Computed values

compound & space group & functional & remark & result \\
\hline
Y2PtZn & P4/mmm & SevenNet-l3i5 (machine-learned potential) & - & elastic constant C44 24.15 GPa; Poisson's ratio νH in the Hill approximation 0.376; longitudinal sound speed in the polycrystalline material 3.719 km s⁻¹; transverse elastic wave velocity in the polycrystal 1.656 km s⁻¹; θD^el 197.3 K \\
Mo2NiCo & P4/mmm & MACE-MPA-0 (machine-learned potential) & - & elastic constant C44 128.3 GPa; Poisson's ratio νH in the Hill approximation 0.331 \\
Ti3Ru2Cu & P4/mmm & PET-MAD-S 1.6 (machine-learned potential) & - & elastic constant C44 67.39 GPa; Poisson's ratio νH in the Hill approximation 0.290; longitudinal sound speed in the polycrystalline material 5.419 km s⁻¹; transverse elastic wave velocity in the polycrystal 2.949 km s⁻¹; θD^el 401.5 K \\
SnHgS2 & P-3m1 & PET-OMat-S (machine-learned potential) & doubtful: it relaxed to a cell whose proportions differ from the given one's by over 8% & elastic constant C44 1.20 GPa; Poisson's ratio νH in the Hill approximation 0.255 \\